First-principles data

| Crystal | Space group | System | Theory | Remark | Result |
|---|---|---|---|---|---|
| Ge | Fd3̄m | ordered alloy with aluminum at a site fraction x = 1/16 on the germanium sublattice, neutral Ge15Al cell of symmetry F-43m, in tension along [111], other stresses relaxed | r²SCAN | on a k-mesh that may miss the band edges | calculated bandgap between the highest occupied and lowest unoccupied states when strained 0% in tension (zero if the guest species contributes free carriers) 0.00 eV; calculated bandgap between the highest occupied and lowest unoccupied states when strained 1% in tension (zero if the guest species contributes free carriers) 0.00 eV; calculated bandgap between the highest occupied and lowest unoccupied states when strained 2.5% in tension (zero if the guest species contributes free carriers) 0.00 eV; calculated bandgap between the highest occupied and lowest unoccupied states when strained 5% in tension (zero if the guest species contributes free carriers) 0.00 eV; calculated bandgap between the highest occupied and lowest unoccupied states when strained 7.5% in tension (zero if the guest species contributes free carriers) 0.00 eV; calculated bandgap between the highest occupied and lowest unoccupied states when strained 10% in tension (zero if the guest species contributes free carriers) 0.00 eV |
| amorphous TiSi2O6 | - | one N2 molecule | rev-vdW-DF2 on r2SCAN+rVV10 geometries | not checked against measurements; a learned potential made the glass | median Ea for permeation (highest transition state on the easiest route through the glass vs. the free gas, n = 5 cells) 1.19 eV; median migration energy Em of 5 model cells (deepest site to the peak of the lowest-barrier path across the glass) 1.46 eV |
| an As dangling bond (backed by two Ga and one Al) near the interface of Al2O3 on As-terminated GaAs(001) | - | 1.0 Å into the GaAs from interface 2, the lower As-terminated (001) face of GaAs against Al2O3, total charge +1, reaction: among the atoms of As-H, a step that breaks As-H and forms As-H and As-As | HISS | one path at one site in one model; the atom ends bonded to another, not bare; not checked against measurements | reaction energy -0.42 eV |
| amorphous InGaZnO₄ | - | O atom (neighbours Ga at 1.82 Å (which has 4 O), Ga at 1.86 Å (4 O), In at 2.23 Å (6 O); 2.54 Å from the defect) at an O vacancy with one H 2.3 Å away (charge +1; as H on metal; the missing O was bonded to 1 In, 1 Ga and 2 Zn; the metals nearest to the vacant site are Ga at 2.0 Å, Zn at 2.2 Å, Zn at 2.4 Å, In at 3.0 Å and Ga at 3.1 Å) | r²SCAN | such values missed their lab check; a learned potential made the glass | NQCC C_Q for ¹⁷O 5.22 MHz; quadrupolar asymmetry 0.55 |